beta-selenium dioxide, (100) surface, top layer a half layer of SeO, then O, from the bulk band edges / DFT-HSE06 / conduction band minimum below the vacuum level 2.82 eV
Co3InSnS2 (R-3m), (0001) surface, ending in S over Co3Sn, from the bulk band edges / DFT-r2SCAN / conduction band minimum below the vacuum level 5.25 eV
Cd4Te3S (Pmm2), (100) surface, top layer Cd2Te2, then Cd2TeS, from the bulk band edges / r²SCAN+rVV10 / conduction band minimum below the vacuum level 4.66 eV
Ca2P2S6 (P21/c), (010) surface, ending in half a plane of S over half a plane of S and CaP, from the bulk band edges / DFT-r2SCAN / conduction band minimum below the vacuum level 3.09 eV